Simulation summary

Ta2WSi2 in P4/mbm | PET-OMAD-S (machine-learned potential) (remark: without LO-TO splitting) | highest Γ-point phonon frequency 482 cm^-1